DFT results

| compound | system | theory | remark | lasting energy change (of the relaxed slab and whatever left it, at rest, over the untouched slab and the free projectile) [eV] |
|---|---|---|---|---|
| uncovered amorphous Al₂O₃ surface | one impact of a neutral 15 eV Ar atom, normal-incidence trajectory aimed 0.1 Å off the highest atom (O), 0.10 Å from O at the top and 1.49 Å from Al at depth 0.5 Å below the top, slab at 0 K | PBEsol on r2SCAN geometries | not checked against measurements; one trajectory, not a mean; a learned potential made the glass | 1.65 |
| (2×1)-reconstructed silicon (100) surface with one bromine atom bonded to each dimer atom | one impact of a neutral 25 eV Xe atom, at normal incidence onto a 0 K slab, aimed 0.1 Å from the highest Si, flight line 0.77 Å from Br (height 2.1 Å above the top) and 0.10 Å from Si (at the top) | DFT-r2SCAN | not checked against measurements; one trajectory, not a mean | 5.91 |
| β-Si3N4(0001) with 6.0 OH and 6.0 NH per nm² | one impact of a neutral 50 eV Ar atom, incident along the normal, on a line that passes 1.51 Å from H 1.1 Å above the top and 0.44 Å from H 0.5 Å above the top, slab at 0 K | DFT-r2SCAN | not checked against measurements; a longer run might end differently; one trajectory, not a mean | 4.57 |
| hydroxylated monoclinic HfO2(001), with 7.6 bridging OH per nm², after adding 7.6 HF per nm² | one impact of a neutral 25 eV Ar atom, incident along the normal, on a line that passes 1.80 Å from H 0.1 Å above the top and 0.96 Å from F 0.9 Å below the top, slab at 0 K | DFT-r2SCAN | not checked against measurements; a longer run might end differently; one trajectory, not a mean | 3.67 |